First-principles data

tetragonal ordered In<sub>0.6</sub>Al<sub>0.4</sub>P in I-4m2, (100) slab, 8.1 Å slab by PBEsol -> E<sub>vac</sub> − E<sub>VBM</sub> 5.32 eV
trigonal Ge2 S5 Sb1 Sc1 in P3m1, atomically thin sheet, 2-layer by rev-vdW-DF2 (remark: doubtful) -> E<sub>vac</sub> − E<sub>VBM</sub> 6.69 eV
orthorhombic Ge1 Hf1 O4 in Cmmm, (100) slab, 6.5 Å slab by vdW-DF2 -> E<sub>vac</sub> − E<sub>VBM</sub> 8.22 eV
GaAl4As5 in Imm2, (100) surface, 6.0 Å film by PBEsol -> E<sub>vac</sub> − E<sub>VBM</sub> 5.31 eV
fluorite CdF<sub>2</sub> in Fm-3m, (110) slab, 5.6 Å slab by LDA -> E<sub>vac</sub> − E<sub>VBM</sub> 7.42 eV; vs expt.: CdF2 (Fm-3m): ionisation energy = 11.7 eV (photoemission threshold, Ar-sputtered and annealed surface, UPS)
trigonal ordered In<sub>0.5</sub>Ga<sub>0.5</sub>P in P3m1, (11-20) slab, 4.0 Å slab by HSE06@PBE -> E<sub>vac</sub> − E<sub>VBM</sub> 6.13 eV
trigonal ordered In<sub>0.5</sub>Al<sub>0.5</sub>Sb in P3m1, (11-20) slab, 11.2 Å slab by RPBE -> E<sub>vac</sub> − E<sub>VBM</sub> 4.68 eV
rhombohedral Cd1 Cl1 N1 Zn1 in R3m, (11-20) slab, 5.2 Å slab by PBE+D3 -> E<sub>vac</sub> − E<sub>VBM</sub> 4.60 eV